{"compound": "elementary step SiCl2N(CH3)2* + * → N(CH3)2* + SiCl2* on Si-terminated Mo5Si3(110)", "method": "rev-vdW-DF2", "N-Si distance in the transition state (breaking bond) [Å]": 2.84, "magnitude of the transition state's imaginary frequency (rigid slab) [cm-1]": 156, "net Bader charge on the adsorbate in the transition state [e]": -0.80, "zero-point correction to the forward barrier [eV]": -0.07}
{"compound": "SiH3N(CH3)2* → N(CH3)2* + SiH3* on Si/CoSi2(111) (Si-terminated substrate, 16.1 added Si/nm²)", "system": "1.12 nm² cell", "method": "rev-vdW-DF2", "N-Si distance in the transition state (breaking bond) [Å]": 2.34, "magnitude of the transition state's imaginary frequency (rigid slab) [cm-1]": 220, "net Bader charge on the adsorbate in the transition state [e]": -0.41, "zero-point correction to the forward barrier [eV]": -0.06}